Simulation summary

formula	space group	theory	result
Cs3CuBr5 (cesium copper bromide)	I422	r2SCAN+U+rVV10	dNN(Cu–Br) 2.38 Å; dNN(Cs–Br) 3.54 Å
NaClO4·H2O	C2/c	DFT (r2SCAN)	dNN(H–O) 0.97 Å; dNN(Cl–O) 1.44 Å; dNN(Na–O) 2.35 Å
CuTe2I	P2_1/c	r2SCAN+rVV10	dNN(Cu–Te) 2.54 Å; dNN(Cu–I) 2.61 Å
CaFe5(O2)(PO4)5	P-1	r2SCAN+U	closest O–O contact distance 1.41 Å; dNN(P–O) 1.51 Å; dNN(Fe–O) 1.88 Å; dNN(Ca–O) 2.31 Å